Computed values

DFT-r2SCAN gives tetragonal K$_{2}$NiCl$_{5}$ (potassium nickel chloride) (space group I4mm, no. 107) a calculated band gap of 0.74 eV.